First-principles data

At the PET-OMAD-S+D3(BJ) (machine-learned potential) level, wurtzite zinc(II) selenide (P63mc) shows a mean lattice thermal conductivity at 300 K of 17.98 W/(m K), a lattice thermal conductivity across the c axis at 300 K of 17.45 W/(m K), a lattice thermal conductivity along the c axis at 300 K of 19.04 W/(m K) and a mean lattice thermal conductivity at 300 K with a single isotope of each element of 18.85 W/(m K). When ZnSe (F-43m) is measured, the thermal conductivity is 18 W/(m K) (300 K, CVD material). When ZnSe (cubic, F-43m) is measured, the thermal conductivity is 18 W/(m K) (single crystal).